Calculated properties

Ir(CH2CHCHCH2)/Ir(111) by r2SCAN+rVV10//rev-vdW-DF2 (remark: the same calculation in rev-vdW-DF2 missed its lab check) → formation energy with Ir(s), CH4(g) and H2(g) as reference states 4.04 eV